First-principles data

a (116)-oriented Zr3Co2Pd2Sn3 surface [I-4m2, No. 119] was studied in r2SCAN, where its surface formation energy equals 1.7 J m-2.

Rb2PdCr2Te4 [Fmmm] was studied in HSEsol, where its formation enthalpy equals -0.8 eV/atom.

Al3SbO6 [C2/m] was studied in r²SCAN+rVV10, where its magnetic moment equals 0.0 Bohr magnetons per atom.

Ni2GaAlS5 [P63mc] was studied in r2SCAN, where its crystal density equals 3.72 g/cm³, its energy relative to competing phases equals 1 meV per atom and its cohesive energy equals 4.19 eV/atom.

Within r2SCAN, CuIn2GeO6 [Pbcm, No. 57] is found to have a formation enthalpy of -1.6 eV/atom.

ZrTiVO6 [P21/c, No. 14] was studied in r²SCAN+U (remark: the magnetic order is undecided), where its site magnetic moment (max.) equals 0.81 μ_B.

K2O [Pnma, No. 62] was studied in PBEsol, where its formation enthalpy equals -1.0 eV/atom. In the lab, K2O (cubic, Fm-3m) shows a formation enthalpy of -363 kJ/mol.

BiSb [Pnma, No. 62] was studied in r2SCAN, where its magnetic moment equals 0.0 Bohr magnetons per atom.

Within r²SCAN+rVV10, Y4TiF16 [P-1] is found to have a bulk elastic modulus of 44 GPa.

Within an optimally tuned hybrid (PBE-based), BaO [P42/mnm] is found to have a tuned amount of Fock exchange in the short range of 22.5 % and a position variance ⟨r²⟩ − ⟨r⟩² of the tuning Wannier function of 2.16 Å².

MgVN2 [P2/c, No. 13] was studied in r2SCAN, where its V/N equals 9 Å³ per atom.

Si2CO2 [Cmc21, No. 36] was studied in r²SCAN+rVV10, where its crystal density equals 2.95 g/cm³, its energy relative to competing phases equals 164 meV per atom and its cohesive energy equals 6.41 eV/atom.

Within r²SCAN+U, La2NiFeO6 [P21/c, No. 14] is found to have a site magnetic moment (max.) of 3.73 μ_B, a saturation magnetization of 0.59 T, a Fermi-level spin polarization magnitude of 100 % and an energy gain of the FM state over the most stable alternative spin configuration of 12 meV per magnetic atom.

Within r²SCAN+U, Zn2Co2FeO5 [C2, No. 5] is found to have a V/N of 12 Å³ per atom.

Zr4PtSi4 [C2/m, No. 12] was studied in r2SCAN, where its bulk elastic modulus equals 163 GPa.

Within r2SCAN, Zr4MoC5 [R-3m] is found to have a bulk elastic modulus of 252 GPa.

K2TeSe3 [P21/c, No. 14] was studied in r²SCAN+rVV10, where its crystal density equals 3.54 g/cm³, its energy relative to competing phases equals 8 meV per atom and its cohesive energy equals 2.90 eV/atom.

Within r2SCAN, Mn4Cu3Sn [R-3m, No. 166] is found to have a theoretical bandgap of 0.0 eV.

a (010)-oriented CuBS2 surface [Pna21, No. 33] was studied in r2SCAN, where its surface formation energy equals 0.3 J m-2.

Within r2SCAN, LaTi4Pd2 [I41/amd, No. 141] is found to have a theoretical bandgap of 0.0 eV.

Within HSE06, YCr2ZrO6 [P21] is found to have a theoretical bandgap of 1.2 eV.

chrysoberyl (BeAl2O4) was studied in the RPA on the bulk modulus (on r²SCAN's orbitals), where its random phase approximation (RPA) bulk modulus B equals 239 GPa. As measured, BeAl2O4 (Pnma) has a bulk modulus of 242 GPa (chrysoberyl, single crystal, isothermal, pressure derivative assumed 4, static compression).

Within r²SCAN+U, Fe2AlO4 [Imma] is found to have a crystal density of 4.70 g/cm³ and an energy relative to competing phases of 56 meV per atom.

Within r²SCAN+rVV10, CuRuO5 [P21/c, No. 14] is found to have a V/N of 10 Å³ per atom.

Within r2SCAN, Sr3Y2Si3 [Cmce] is found to have a formation enthalpy of -0.6 eV/atom.

Within r²SCAN+rVV10, CaY2Po4 [P2/c, No. 13] is found to have a theoretical bandgap of 0.9 eV.

Within r²SCAN+rVV10, MnTi2Te4 [P-3m1] (remark: the magnetic order is undecided) is found to have a site magnetic moment (max.) of 4.23 μ_B, a saturation magnetization of 0.20 T, a Fermi-level spin polarization magnitude of 98 % and an energy gain of the FM state over the most stable alternative spin configuration of -31.3 meV per magnetic atom.

Within r2SCAN, PbPd2TiO5 [Pmma, No. 51] is found to have a crystal density of 7.87 g/cm³ and a cohesive energy of 4.94 eV/atom.

CoAl2Se4 [Pna21, No. 33] was studied in r²SCAN+rVV10, where its crystal density equals 4.29 g/cm³, its energy relative to competing phases equals 6 meV per atom and its cohesive energy equals 4.12 eV/atom.

a (110)-oriented NiBe surface [P213, No. 198] (ISPIN = 1) was studied in r2SCAN, where its surface formation energy equals 2.4 J m-2.

NiPt2 [Immm, No. 71] was studied in r2SCAN, where its formation enthalpy equals -0.1 eV/atom.

Within r²SCAN+rVV10, Bi2CoTe5 [P1, No. 1] is found to have a crystal density of 7.49 g/cm³, an energy relative to competing phases of 42 meV per atom, a cohesive energy of 3.02 eV/atom and a DOS at the Fermi level of 0.18 per eV per atom.